formula; space group; system; functional; result
AgCu₂AsS₄; Pmn2₁, orthorhombic; -; hybrid DFT (HSE06); theoretical Eg 1.28 eV
BaTi₂Sb₂; I4/mmm, tetragonal; double counting: fixed, bands: pbesol, kelvin: 600; PBEsol+DMFT at 600 K with a fixed double counting, paramagnetic; "gap in the paramagnetic DMFT spectral function 0.0 eV; ratio of the DMFT effective mass to the band mass 1.60; DMFT electronic specific heat coefficient per formula unit 25.9 mJ/(mol K²); max. long-lived local moment mz (DMFT, PM phase) 0.64 Bohr magnetons; maximum DMFT instantaneous local moment √⟨m_z²⟩ 1.76 Bohr magnetons"